DFT results

Formula  Symmetry  Functional  Result
monoclinic GeTi2O6  C2, no. 5  DFT-PBE  mass per unit volume 2.679 g/cm³; mean nearest-neighbour (NN) spacing 1.784 Å; unit cell dimension a 9.506 Å; b-axis lattice constant 5.658 Å; c-axis length 6.094 Å; β (conventional cell) 91.46 deg
trigonal Ag3RbO2  P-3m1, no. 164  DFT-PBE  unit cell dimension a 5.782 Å; c-axis length 5.378 Å; mass per unit volume 4.703 g/cm³; mean nearest-neighbour (NN) spacing 2.343 Å